Simulation summary

HSE06 run on Bi₂HgO₆ (P-31m) finished: net spin moment = 0.0 μB per atom
PBE run on aluminum trifluoride (Pm-3m), non-spin-polarized finished: formation enthalpy = -3.5 eV/atom; vs expt.: AlF3 (R-3c): formation enthalpy -356 kcal/mol, or -3.859 eV/atom (298 K)